elementary step SiCl3CH3* → SiCl2CH3* + Cl* at the Ni/Si-terminated (111) surface of NiSi
functional: rev-vdW-DF2
Si-Cl bond length in the transition state (breaking bond): 2.21 Å
rigid-slab imaginary frequency at the first-order saddle point, given as a positive number: 55 cm-1
net adsorbate charge at the transition state from Bader analysis: -0.21 e
change in forward activation energy on including zero-point energy: -0.02 eV

the reaction SiCl3N(CH3)2* → SiCl2N(CH3)2* + Cl* on Si/Ti-terminated C54-TiSi2(131) (axes a < b < c)
functional: rev-vdW-DF2
Si-Cl bond length in the transition state (breaking bond): 2.16 Å
rigid-slab imaginary frequency at the first-order saddle point, given as a positive number: 108 cm-1
net adsorbate charge at the transition state from Bader analysis: -0.29 e
change in forward activation energy on including zero-point energy: -0.03 eV